Y2SiMoO8 (#82)
functional: DFT (PBEsol)
formation energy: -3.00 eV per atom

GaB4P4Sb (#44)
functional: DFT (PBEsol)
density of states within about 0.2 eV of the Fermi level: 0.049 states/eV per atom
shear modulus (Hill average): 102.9 GPa
Young's modulus (Hill average): 244.9 GPa
Poisson's ratio (Hill average): 0.190
Vickers hardness (empirical estimate): 15.53 GPa
longitudinal speed of sound in a polycrystal: 8.013 km/s

AlB5N6 (#156)
functional: DFT (r2SCAN)
lowest optical phonon at the zone centre (negative if imaginary): 163.6 cm⁻¹
mean lattice thermal conductivity at 300 K: 214.1 W/(m K)
lattice thermal conductivity across the c axis at 300 K: 274.6 W/(m K)
mean lattice thermal conductivity at 300 K with a single isotope of each element: 268.4 W/(m K)

Hg6S2TeSe3 (#1)
functional: DFT (PBEsol)
shear modulus (Hill average): 14.09 GPa
Young's modulus (Hill average): 38.75 GPa
highest zone-centre vibration of the computed cell: 258.6 cm⁻¹
energy of mixing from Hg3SSe2 and Hg3STe2 in the Cmc21 structure: 3.067 meV/atom
Poisson's ratio (Hill average): 0.375
longitudinal speed of sound in a polycrystal: 2.982 km/s